Computed values

V_O + N near the interface of a-SiO₂ on a-InGaZnO₄, within non-crystalline SiO₂, 0.3 Å from interface no. 1 | hybrid DFT (HSE06) (remark: one site in one model; a nearby site is lower; a lower state of another sort isn't counted; the passivant doesn't stay bonded at the defect; includes a wider rearrangement of the stack; an unsure charge correction; its depth differs with its charge; not checked against measurements) | binding energy (positive if bound) relative to a free N atom (Fermi level at the VBM of amorphous InGaZnO4): 8.85 eV | binding energy (positive if bound) relative to a free N atom (Fermi level at mid-gap of amorphous InGaZnO4): 4.92 eV
V_O–N complex near the Ge(001)/Al₂O₃ interface, d = 0.4 Å from interface 1 (upper Ge(001)/a-Al₂O₃ interface) into amorphous Al₂O₃ | hybrid DFT (HSE06) (remark: one site in one model; includes a wider rearrangement of the stack; the carrier is trapped on other atoms nearby; its rebonding leaves an atom further out short of a bond; not checked against measurements) | binding energy (positive if bound) relative to a free N atom (charge -1 before and after): 5.88 eV
S vacancy plus N close to the interface between amorphous Al₂O₃ and a MoS₂ monolayer, located in the single layer of MoS₂, 1.5 Å off interface #1 | r2SCAN+rVV10 (remark: one site in one model; a broken-symmetry spin state; not checked against measurements) | binding energy (positive if bound) relative to a free N atom (charge -1 before and after): 6.54 eV | binding energy (positive if bound) relative to a free N atom (Fermi level at the CBM of monolayer MoS2): 6.54 eV
(V_O + N) complex near the interface of an amorphous Al₂O₃ layer on ZnO(11-20), within non-crystalline Al₂O₃, 0.5 Å from interface no. 1 | HISS (remark: one site in one model; not checked against measurements) | binding energy (positive if bound) relative to a free N atom (charge 0 before and after): 5.94 eV